Simulation summary

At the MACE-MPA-0 (machine-learned potential) level, orthorhombic HfNb3O8 (Pmmm, no. 47) shows a bulk modulus B0 of 218 GPa.